We ran HISS on a near-interface V_O–N defect in the o-HfO2(100)/a-SiO2 stack (in o-HfO2, 0.3 Å away from interface 1) (remark: one site in one model; a metastable level in HSE06; the same calculation in HSE06 missed its lab check) and found that its transition level above valence band of orthorhombic HfO2 (0/-1) is 2.88 eV. We ran hybrid DFT (HSE06) on an O vacancy near the interface of orthorhombic HfO2(100) on amorphous Al2O3 (5.1 Å into the amorphous Al2O3 from interface 2, at a site bonded to 3 Al) (remark: one site in one model; a lower structure may be missing; this method missed its lab check) and found that its transition level above valence band of orthorhombic HfO2 (+2/0) is 3.33 eV, its transition level below conduction band of orthorhombic HfO2 (+2/0) is 2.70 eV, its transition level above valence band of amorphous Al2O3 (+2/0) is 2.98 eV and its transition level below conduction band of amorphous Al2O3 (+2/0) is 2.46 eV.